* MgV₂Si₄O₁₀(OH)F in No. 1: the spin-polarised Bethe-Salpeter equation (on G0W0's levels from HSE06) BSE energy of the first d-d exciton 1.09 eV